First-principles data

α-quartz SiO2, B interstitial defect, net spin 1 μB at charge 0 and 0 μB at charge -1, in a metastable form at charge -1 / HSE06 (remark: one charge is never the lowest (negative U); a lower electronic state was found; one vibration describes it poorly; such barriers missed their lab check, and real ones can be far lower) / classical electron-capture energy barrier from the crossing of the configuration-coordinate curves, initial charge 0 0.07 eV / electron capture barrier from Marcus theory (initial charge state 0) 0.02 eV / Marcus barrier for hole capture in charge state -1 1.35 eV